| crystal | space group | case | measured | theory | remark | result |
|---|---|---|---|---|---|---|
| ZrTe2 | P-3m1, trigonal | 2D slab, 4L | - | GGA-PBEsol | - | work function 4.95 eV |
| Ni4HfY | F-43m, cubic | - | - | SevenNet-0 (machine-learned potential) | - | transverse speed of sound in a polycrystal 1.968 km/s; elastic Debye temperature 271.7 K |
| AlInSb2 | R3m, rhombohedral | substitutional silicon on the aluminum site (Si(Al)), biaxial ε_∥ = +0.75% in (0001) ({111} in cubic indices), 1/7 substitution | - | PBEsol+D3 | doubtful: it includes the strain energy of another functional's geometry | substitution energy 1.44 eV |
| CuAl2 | P-3m1, trigonal | substitutional silver on the copper site (Ag(Cu)), substituted fraction x = 1/9 | - | DFT-LDA | doubtful: it includes the strain energy of another functional's geometry | substitution energy 0.23 eV |
| Sr2ZrTiO6 | I4/m | - | - | GGA-PBE | - | energy of formation -3.20 eV per atom |
| SnCdNa2Se4 | C2/m, monoclinic | (010) surface, 6.0 Å thick layer | - | revPBE | - | calculated band gap 0.67 eV |
| InScS3 | Cm, monoclinic | (010) surface, 3.8 Å thick layer | - | DFT-LDA | doubtful: it includes the strain energy of another functional's geometry | surface energy 0.46 J/m² |
| BiAgKCsI4Br2 | I-4m2, tetragonal | - | - | PET-OMAD-S (machine-learned potential) | - | highest zone-centre vibration of the computed cell 154.4 cm⁻¹ |
| In2AsSb | Pmn21, orthorhombic | (100) surface, 4.5 Å thick layer | - | PBE+D3(BJ) | - | ionization potential 4.90 eV |
| β-Si3N4 | - | (0001) surface, 7.3 Å thick layer | - | HSE06@PBE | - | ionization potential 6.67 eV |
| CuNi2 | I4/mmm, tetragonal | - | - | GGA-PBE | - | net moment 0.31 μB per atom |
| YNbB4 | Pmmm | neutral Y-on-Nb antisite, 24-atom cell | - | DFT-LDA | - | density of states within about 0.4 eV of the Fermi level 0.163 states/eV per atom |
| CdP2SnS6 | R-3, rhombohedral | 2D slab, 3L | - | rev-vdW-DF2 | - | electron affinity 4.27 eV |
| 4H-Ag | P63/mmc, hexagonal | (0001) surface, 7.0 Å thick layer | Ag (Fm-3m): mean surface energy 1.14 J/m² (crystal-vapour) | PET-OMAD-S (machine-learned potential) | - | surface energy 0.99 J/m² |
| beta-Ge3N4 | P63/m, hexagonal | substitutional carbon on the nitrogen site (C(N)) (site 2 of 2), substituted fraction x = 1/16 | - | GGA-PBE | - | calculated widest gap near the Fermi level 0.514 eV; calculated gap between filled and empty levels 0.500 eV |
| GaIn3SbP3 | R3m, rhombohedral | - | - | GGA-PBE | - | energy of formation -0.18 eV per atom |